Calculated properties

Formula; Space group; Case; Method; Remark; Result; measured
rhombohedral InGa₂AlS₆; #146; -; GGA-PBE; -; "theoretical maximum gap around the Fermi energy 1.223 eV; theoretical E_gap (HOMO-LUMO) 1.223 eV"; -
wurtzite AlN; -; V_N (q = 0) center, 36-atom simulation cell; r2SCAN+D3(BJ); -; "theoretical maximum gap around the Fermi energy 2.955 eV; theoretical E_gap (HOMO-LUMO) 0.000 eV"; undoped AlN (wurtzite, P63mc): band gap 6.1 eV (0 K)
AgAlO2; P63/mmc; Cl substituting for O, 1 in 16; r2SCAN+D4; -; "theoretical maximum gap around the Fermi energy 1.418 eV; theoretical E_gap (HOMO-LUMO) 0.000 eV"; undoped AgAlO2 (β, cristobalite type): band gap 2.83 eV
trigonal WMoSSe₃; #156; Te_Se center (site 1 of 3), on 1 of 12 sublattice sites; GFN1-xTB (tight binding); doubtful: it relaxed to a cell whose proportions differ from the given one's by over 8%; "theoretical maximum gap around the Fermi energy 0.858 eV; theoretical E_gap (HOMO-LUMO) 0.858 eV"; -
trigonal GeSi₃C₄; #156; As_C center (site 1 of 4), on 1 of 16 sublattice sites; GFN1-xTB (tight binding); -; "theoretical maximum gap around the Fermi energy 0.960 eV; theoretical E_gap (HOMO-LUMO) 0.000 eV"; -
monoclinic Ge₃Si₂; #8; Sn_Ge center (site 6 of 6), on 1 of 18 sublattice sites; GGA-PBEsol; -; "theoretical maximum gap around the Fermi energy 0.339 eV; theoretical E_gap (HOMO-LUMO) 0.339 eV"; Si0.4Ge0.6 (alloy, amorphous): optical gap 1.41 eV (film, hydrogenated alloy)
monoclinic ScInSi₂O₇; #5; Zn_In center, on 1 of 4 sublattice sites; PBE0; -; "theoretical maximum gap around the Fermi energy 5.100 eV; theoretical E_gap (HOMO-LUMO) 0.892 eV; total spin magnetic moment of the cell 1 μB; largest local spin magnetic moment μ_spin 0.220 μB"; -
monoclinic GaB₂AsSb₂; #8; Ga_B (q = 0) center, 30-atom simulation cell; GGA-PBEsol; -; "theoretical maximum gap around the Fermi energy 0.400 eV; theoretical E_gap (HOMO-LUMO) 0.400 eV"; -
beta-Si₃N₄; -; N_Si (q = 0) center, 28-atom simulation cell; LDA; doubtful; theoretical maximum gap around the Fermi energy 0.886 eV; undoped Si3N4 (amorphous): band gap 5.0 eV (298 K)
trigonal Mo₄S₅Se₃; #156; As_S center (site 3 of 5), 5% As-doped; GFN1-xTB (tight binding); doubtful: it relaxed to a cell whose proportions differ from the given one's by over 8%; "theoretical maximum gap around the Fermi energy 0.570 eV; theoretical E_gap (HOMO-LUMO) 0.000 eV"; -
rhombohedral Mg₂SnGeO₆; #146; Sb_Sn center, on 1 of 4 sublattice sites; HSE06; -; "theoretical maximum gap around the Fermi energy 2.330 eV; theoretical E_gap (HOMO-LUMO) 0.586 eV; total spin magnetic moment of the cell 0.988 μB; largest local spin magnetic moment μ_spin 0.248 μB"; -
wolframite InTaO₄; #13; V_O (q = 0) center (next to 1 Ta), 24-atom simulation cell; GGA-PBEsol; -; "theoretical maximum gap around the Fermi energy 1.858 eV; theoretical E_gap (HOMO-LUMO) 1.858 eV"; -
orthorhombic AlBN₂; #26; Hg_Al center, 25% Hg-doped; TPSS; -; "theoretical maximum gap around the Fermi energy 2.352 eV; theoretical E_gap (HOMO-LUMO) 0.000 eV"; -
monoclinic In₄AlGaN₆; #8; V_In (q = 0) center (site 1 of 4), 36-atom simulation cell; HSE06; -; "theoretical maximum gap around the Fermi energy 0.595 eV; theoretical E_gap (HOMO-LUMO) 0.595 eV; total spin magnetic moment of the cell 3 μB; largest local spin magnetic moment μ_spin 0.617 μB"; -
rhombohedral Sc₃Al₂GaN₆; #146; Ga_Sc (q = 0) center, 24-atom simulation cell; HSE06; -; "theoretical maximum gap around the Fermi energy 3.963 eV; theoretical E_gap (HOMO-LUMO) 3.963 eV"; -
SmSI-type HfNCl; -; -; HSE06@PBE; -; "theoretical maximum gap around the Fermi energy 3.353 eV; theoretical E_gap (HOMO-LUMO) 3.353 eV"; band gap 3.5 eV (β, indirect, approximate)